At the r2SCAN+rVV10 level, BeKSb in P4/nmm, tetragonal shows a mass density of 3.72 g/cm³, an energy above the convex hull of competing phases of 102 meV atom⁻¹ and a cohesive energy Ec of 2.81 eV/atom.
According to DFT (r2SCAN), Pd12Mg4B in Im-3m, cubic has a mass density of 9.11 g/cm³, an energy above the convex hull of competing phases of 11 meV atom⁻¹, a cohesive energy Ec of 4.18 eV/atom and an electronic density of states at the Fermi level N(EF) of 0.69 per eV per atom.
According to r2SCAN+U, BiLaO3 in C2/m, monoclinic has a mass density of 7.35 g/cm³ and an energy above the convex hull of competing phases of 41 meV atom⁻¹.
At the r2SCAN+D4 level, orthorhombic GeS in Pnma shows a mass density of 4.14 g/cm³ and an energy above the convex hull of competing phases of 35 meV atom⁻¹. Experimentally, it has a density of 4.24 g/cm³ (orthorhombic).
According to DFT (r2SCAN), Cs3Rb2AgP2 in P63/mmc has a mass density of 3.87 g/cm³, an energy above the convex hull of competing phases of 13 meV atom⁻¹ and a cohesive energy Ec of 2.00 eV/atom.
According to DFT (r2SCAN), Sn3ZrO8 in Cmmm, orthorhombic has a mass density of 6.47 g/cm³, an energy above the convex hull of competing phases of 36 meV atom⁻¹ and a cohesive energy Ec of 5.48 eV/atom.
At the DFT (r2SCAN) level, ZrHf2Ge3 in Pnma, orthorhombic shows a mass density of 10.03 g/cm³, an energy above the convex hull of competing phases of 11 meV atom⁻¹, a cohesive energy Ec of 5.76 eV/atom and an electronic density of states at the Fermi level N(EF) of 0.15 per eV per atom.
At the DFT (r2SCAN) level, TiTaPb in P4/nmm shows a mass density of 10.94 g/cm³, a cohesive energy Ec of 5.11 eV/atom and an electronic density of states at the Fermi level N(EF) of 1.024 per eV per atom.